Simulation summary

crystal; symmetry; case; functional; result
Cs2MnCl5; P4/mmm; double counting: following, kelvin: 600; PBEsol+DMFT at 600 K, paramagnetic; "DMFT band gap in the paramagnetic phase 0.6 eV; maximum persistent local moment μ_loc (one Cartesian component, paramagnetic DMFT) 4.1 μB; maximum instantaneous local moment along a single axis (DMFT) 4.16 μB"
rhombohedral Sc3Zr2P4; R-3m; -; DFT (r2SCAN); heat of formation -1.41 eV atom⁻¹